First-principles data

* C5HfNbTi3 [R3m], neutral Ti_Nb defect, 40-site supercell, all Δμ = 0 relative to the elemental phases: HSE (remark: doubtful: it includes the strain energy of another functional's geometry) E_form -0.58 eV
* GaN [P4_2/mnm], neutral V_N defect, Ga-rich environment, 32 atoms per supercell: MACE-MPA-0 (machine-learned potential) E_form 2.36 eV